DFT results

Formula & Space group & System & Functional & Remark & Result \\
\hline
monoclinic Pr$_2$Ti$_2$O$_7$ & - & - & DFT (r2SCAN) & - & bulk modulus B$_0$ 155 GPa \\
tetragonal ordered GaSb$_{0.75}$As$_{0.25}$ & I$\bar{4}$2m, tetragonal & - & r2SCAN+rVV10 & - & largest eigenvalue of κ$_{lat}$ (r2SCAN, phonon BTE, T = 300 K) 22.94 W/(m K) \\
hexagonal SrSn$_3$O$_4$ & P$\bar{6}$2c, hexagonal & - & HSEsol & - & computed bandgap energy 2.19 eV \\
tetragonal ordered BeTe$_{0.5}$Se$_{0.5}$ & I$\bar{4}$2d, tetragonal & - & DFT (r2SCAN) & - & cell volume per atom 19.8 Å³ per atom \\
tetragonal Y$_5$Mg$_4$Ru$_4$ & I4/mmm, tetragonal & spin-orbit: if heavy & DFT (r2SCAN) & - & 300 K resistivity of 8-nm-wide square nanowires from r2SCAN, corrected for spin-orbit interaction where applicable 16.1 micro-ohm cm \\
CePbBa₂O₆ & R3̄, no. 148 & - & r2SCAN+rVV10 & - & density ρ 7.33 g/cm3; energy relative to competing phases -11 meV per atom; crystal binding energy relative to isolated atoms 5.66 eV per atom \\
rhombohedral ThSc$_2$Co$_9$ & R$\bar{3}$m, rhombohedral & (10$\bar{1}$1) surface plane & DFT (r2SCAN) & - & workfunction 3.13 eV \\
hexagonal CaCu$_2$Ga$_3$ & P6/mmm, hexagonal & - & DFT (r2SCAN) & - & magnetization M 0.00 Bohr magnetons per atom \\
K2SeS2 & Cmc21 & - & r2SCAN, of the electrons alone, at long wavelengths & - & refractive index anisotropy (Δn) 0.581; optical refractive index 2.138 \\
orthorhombic SrAg & Pnma, orthorhombic & - & DFT (r2SCAN) & - & bulk modulus B$_0$ 30 GPa \\
orthorhombic Sc$_2$Pt & Pnma, orthorhombic & - & the Boltzmann equation for a metal (r2SCAN, scaled by Ziman's formula, with PBEsol's spin-orbit correction) & - & r2SCAN Ziman electron-phonon resistivity at 77 K, SOC-corrected where applicable 31.68 micro-ohm cm \\
double perovskite Sr2AlTaO6 & Fm-3m & - & DFT (r2SCAN) & - & rigidity modulus 119 GPa; Young's modulus 296 GPa \\
tetragonal Ti$_4$N$_5$ & I4/m, tetragonal & - & DFT (r2SCAN) & - & density ρ 4.74 g/cm3; energy relative to competing phases 43 meV per atom; crystal binding energy relative to isolated atoms 6.47 eV per atom; density of states at the Fermi level 0.22 per eV per atom \\
monoclinic ordered Mg$_{0.6}$Hg$_{0.4}$Se & C2, monoclinic & - & DD-r2SCANH with spin-orbit coupling & - & minimum direct energy gap less the fundamental gap with the dielectric-dependent hybrid DD-r²SCANH 0.00 eV \\
cubic Ga$_8$BiAs$_7$ & F$\bar{4}$3m, cubic & (111) surface plane & DFT (r2SCAN) & may be polar & surface energy 0.88 J/m2 \\
CaAl2O4 & P21/m & - & B3LYP & - & computed bandgap energy 7.16 eV \\
cubic Y$_3$InO$_6$ & Ia$\bar{3}$, cubic & - & hybrid DFT (HSE06) & - & magnetization M 0.00 Bohr magnetons per atom \\
trigonal AlSiCN & P3m1, trigonal & - & hybrid DFT (HSE06) & - & BTE-calculated κ$_{latt}$ in the direction of easiest heat flow at 300 K (DFT-HSE06) 350.22 W/(m K) \\
rhombohedral NaY(SeO$_3$)$_2$ & R3, rhombohedral & - & DFT (r2SCAN) & - & optical dielectric constant calculated with r2SCAN 3.34 \\
tetragonal HfCoGa$_2$ & I4mm, tetragonal & - & DFT (r2SCAN) & - & rigidity modulus 82 GPa; Young's modulus 209 GPa \\
Zr₂TlN MAX phase & - & - & Boltzmann equation in the hybrid HSE06 & without scattering by electrons; metallic, and in good metals electrons carry most of the heat; the lattice part leaves out scattering by electrons, so may be too high & ratio of κ$_L$ along the most conductive direction to that along the least conductive at 300 K (Boltzmann transport, HSE06) 2.74; lowest directional lattice thermal conductivity at 300 K from the Boltzmann transport equation with HSE06 5.43 W/(m K); directionally averaged HSE06 κ$_L$ at 300 K 11.7 W/(m K) \\
cubic La$_3$In$_5$O$_{12}$ & Ia$\bar{3}$d, cubic & (110) surface plane & DFT (r2SCAN) & - & ionization energy 5.80 eV \\
cubic Ba$_2$ZnTeO$_6$ & Fm$\bar{3}$m, cubic & gap: own, wavelength: 747, pitch: 336, height: 374 & Meep, on r2SCAN & - & metalens zone efficiency at 747 nm 34.9 % \\
orthorhombic ZrPd$_2$ & Immm, orthorhombic & - & r2SCAN+rVV10 & - & density ρ 9.93 g/cm3; energy relative to competing phases 16 meV per atom; crystal binding energy relative to isolated atoms 5.74 eV per atom; density of states at the Fermi level 0.54 per eV per atom \\
rhombohedral Fe$_4$GeAs$_3$ & R3, rhombohedral & (0001) surface plane & DFT (r2SCAN) & - & surface energy 0.15 J/m2 \\
orthorhombic MgAuZn & Cmcm, orthorhombic & - & DFT (r2SCAN) & - & bulk modulus B$_0$ 85 GPa \\
orthorhombic La$_7$Pb$_3$O$_2$ & Cmmm, orthorhombic & - & DFT (r2SCAN) & - & ΔE$_f$ -1.47 eV per atom \\
3R-Ta$_2$CS$_2$ & R$\bar{3}$m, rhombohedral & - & optB86b-vdW & - & magnetization M 0.00 Bohr magnetons per atom \\
trigonal Zr$_4$AsTe$_5$ & P3m1, trigonal & start: r²SCAN & G0W0@r2SCAN & - & G0W0 quasiparticle weight at the Fermi level (r2SCAN starting point) 0.696; reduction in band dispersion at E$_F$ by G₀W₀ corrections to r²SCAN -3 %; G0W0 occupied bandwidth (r2SCAN starting point) 6.43 eV \\
rhombohedral ordered PbSe$_{0.5}$S$_{0.5}$ & R$\bar{3}$m, rhombohedral & temperature: 600, bands: hse06, doping: 20 & r2SCAN's bands fitted to HSE06's (with spin-orbit coupling) & - & E$_g$ used (HSE06+SOC, < 0 for band overlap) 0.30 eV \\
MgCdSn2P4 & I-4 & temperature: 300, mass of: Cd, mass: 24.3 & Boltzmann equation in r2SCAN+rVV10, with Cd's mass set to 24.3 & - & κ$_l$,avg (300 K, BTE, r2SCAN, mass of one element modified) 17.94 W/(m K); lattice thermal conductivity along the most conductive direction at 300 K (BTE, r2SCAN, atomic mass of one element changed) 18.69 W/(m K); smallest principal component of the lattice thermal conductivity tensor at 300 K from the Boltzmann transport equation with r²SCAN and a modified mass for one element 17.56 W/(m K); ratio of maximum to minimum directional lattice thermal conductivity at 300 K from the Boltzmann transport equation with r2SCAN and an altered atomic mass for one element 1.06; isotopically pure average lattice thermal conductivity at 300 K (r2SCAN, BTE, one element's mass changed) 18.93 W/(m K); mean fractional linewidth ⟨Γ/ω⟩ at T = 300 K from the phonon BTE (r2SCAN, one element assigned a different mass) 0.90 % \\
triclinic Ba(O$_2$)$_2$ & P$\bar{1}$, triclinic & - & PBE0 & the magnetic order is undecided & maximum local magnetic moment 0.32 μB; saturation magnetisation μ_0M_s 0.26 T; E(lowest non-FM order) − E(FM) 1 meV per magnetic atom \\